Simulation summary

Task: estimate the HSEsol result for K2Li2TiSe4 [I-42m].
Answer: formation energy -1.4 eV/atom

Task: estimate the r2SCAN+U result for Ag1 F4 Fe1 [Cmcm, no. 63].
Answer: formation energy -2.2 eV/atom

Q: What does r2SCAN+rVV10 give for Na2 P2 Pd1 [Pbca, no. 61]?
A: The formation energy is -0.6 eV/atom.

Q: What does r²SCAN give for Cu3 O4 Ti1 [Pnnm, no. 58]?
A: The formation energy is -1.6 eV/atom.

Task: estimate the r2SCAN+rVV10 result for I2 N8 Rb4 [Pmm2, no. 25].
Answer: formation energy -0.5 eV/atom

Q: What does GGA-PBEsol give for Be1 Ni1 Si1 [P-3m1, no. 164]?
A: The formation energy is -0.2 eV/atom.

Q: What does r²SCAN give for Th2Fe2Co15 [R-3m]?
A: The formation energy is -0.1 eV/atom.

Task: estimate the r²SCAN result for Cs2 Ni1 Sb2 [Cmcm, no. 63].
Answer: formation energy -0.5 eV/atom

Task: estimate the r²SCAN result for Eu2UP3 [Immm].
Answer: formation energy -1.4 eV/atom

Task: estimate the GGA-PBE result for B4 N5 Si1 [Cm, no. 8] (without spin polarization).
Answer: formation energy -1.1 eV/atom

Task: estimate the r2SCAN+D4 result for Pt1 S2 Se2 Zr1 [R-3m, no. 166].
Answer: formation energy -1.1 eV/atom

Q: What does r2SCAN+D4 give for B1 H6 N1 [Cmc21, no. 36]?
A: The formation energy is -0.3 eV/atom.

Task: estimate the r²SCAN result for Ca4 Mn1 S5 [P4/nmm, no. 129].
Answer: formation energy -2.1 eV/atom

Q: What does r²SCAN give for I1 N3 [P21/m, no. 11]?
A: The formation energy is 0.8 eV/atom.

Task: estimate the r²SCAN result for Ge1 Pt1 Rh1 [Pnma, no. 62].
Answer: formation energy -0.4 eV/atom

Q: What does r2SCAN+rVV10 give for Cl2 Ho1 O2 Sc1 [Pmmn, no. 59]?
A: The formation energy is -3.4 eV/atom.